GGA-PBEsol run on (Y, Mo) co-doped rutile TiO2 with 2 Y and 1 Mo on Ti sites in 16 formula units, lowest arrangement found, stress-free, space group P1 (remark: not checked against measurements; the rutile cell is partly reconstructed; the rutile cell can't hold a distortion that may lower it) finished: lowest zone-center optical phonon (48-atom cell, no LO-TO splitting) = 46 cm-1, highest zone-center optical phonon (48-atom cell, no LO-TO splitting) = 842 cm-1
GGA-PBEsol run on perovskite BaZrO3 with 1 Ga for Zr and 1 interstitial H in 8 formula units, lowest arrangement found, stress-free, space group P1 (remark: not checked against measurements; its symmetry isn't settled) finished: lowest zone-center optical phonon (41-atom cell, no LO-TO splitting) = 21 cm-1, highest zone-center optical phonon (41-atom cell, no LO-TO splitting) = 2952 cm-1
GGA-PBEsol run on perovskite BaZrO3 with 1 Y and 1 Nb both substituting for Zr per 8 formula units, lowest arrangement found, stress-free, space group P4/m (remark: not checked against measurements) finished: lowest zone-center optical phonon (40-atom cell, no LO-TO splitting) = 40 cm-1, highest zone-center optical phonon (40-atom cell, no LO-TO splitting) = 785 cm-1
GGA-PBEsol run on layered perovskite Sr5Ti4O13 (Ruddlesden-Popper type) with Pb occupying 2 of the Sr sites in every 2 formula units, lowest arrangement found, stress-free, space group P-1 (remark: not checked against measurements) finished: lowest zone-center optical phonon (44-atom cell, no LO-TO splitting) = 41 cm-1, highest zone-center optical phonon (44-atom cell, no LO-TO splitting) = 814 cm-1
GGA-PBEsol run on SrZrO3 in the perovskite structure with 1 Al and 1 F substituting for Zr and O, respectively, per 8 f.u., lowest arrangement found, stress-free, space group P1 (remark: not checked against measurements) finished: lowest zone-center optical phonon (40-atom cell, no LO-TO splitting) = 65 cm-1, highest zone-center optical phonon (40-atom cell, no LO-TO splitting) = 793 cm-1
GGA-PBEsol run on Nb-doped KTaO3 perovskite (4 Nb replacing Ta per 8 f.u.), one quasi-random cell, stress-free, space group Cc (remark: not checked against measurements) finished: lowest zone-center optical phonon (40-atom cell, no LO-TO splitting) = 67 cm-1, highest zone-center optical phonon (40-atom cell, no LO-TO splitting) = 904 cm-1
GGA-PBEsol run on Ba-substituted rocksalt SrO (4 Ba_Sr per 16-f.u. cell), one quasi-random cell, stress-free, space group P1 (remark: not checked against measurements) finished: lowest zone-center optical phonon (32-atom cell, no LO-TO splitting) = 75 cm-1, highest zone-center optical phonon (32-atom cell, no LO-TO splitting) = 427 cm-1
GGA-PBEsol run on Sn-doped BaZrO3 perovskite (4 Sn replacing Zr per 8 f.u.), one quasi-random cell, stress-free, space group P2/m (remark: not checked against measurements; its symmetry isn't settled) finished: lowest zone-center optical phonon (40-atom cell, no LO-TO splitting) = 8 cm-1, highest zone-center optical phonon (40-atom cell, no LO-TO splitting) = 791 cm-1
GGA-PBEsol run on perovskite SrZrO3 with 2 N substituting for O and 1 O vacancy per 8 formula units, lowest arrangement found, stress-free, space group P1 (remark: not checked against measurements) finished: lowest zone-center optical phonon (39-atom cell, no LO-TO splitting) = 38 cm-1, highest zone-center optical phonon (39-atom cell, no LO-TO splitting) = 924 cm-1
GGA-PBEsol run on Ruddlesden-Popper Ba5Ti4O13, stress-free, space group Fmm2 (remark: not checked against measurements) finished: lowest zone-center optical phonon (44-atom cell, no LO-TO splitting) = 53 cm-1, highest zone-center optical phonon (44-atom cell, no LO-TO splitting) = 761 cm-1
GGA-PBEsol run on Ca-substituted rocksalt BaO (1 Ca_Ba per 16-f.u. cell), stress-free, space group R3m (remark: not checked against measurements) finished: lowest zone-center optical phonon (32-atom cell, no LO-TO splitting) = 38 cm-1, highest zone-center optical phonon (32-atom cell, no LO-TO splitting) = 368 cm-1
GGA-PBEsol run on Be-substituted rocksalt ZnO (4 Be_Zn per 16-f.u. cell), one quasi-random cell, stress-free, space group P1 (remark: not checked against measurements; the rock-salt cell is probably only metastable; the rock-salt cell is far from its ideal form; functionals give different forms of the rock-salt cell) finished: lowest zone-center optical phonon (32-atom cell, no LO-TO splitting) = 54 cm-1, highest zone-center optical phonon (32-atom cell, no LO-TO splitting) = 962 cm-1